Simulation summary

| Crystal | Symmetry | Theory | Remark | Energy of formation [eV/atom] |
|---|---|---|---|---|
| CdZn7S6Se2 | P3m1 | HSE06 | doubtful: it includes the strain energy of another functional's geometry | -0.91 |
| ZnCd5S2Te4 | P3m1 | PBEsol | - | -0.44 |
| Ta-Nb-Co-Mo compound TaNb2Co2Mo | Cmmm | MACE-MPA-0 (machine-learned potential) | - | -0.01 |
| W-Cu-Al compound WCu5Al4 | P4/mmm | OFR2 | doubtful: it includes the strain energy of another functional's geometry | -0.07 |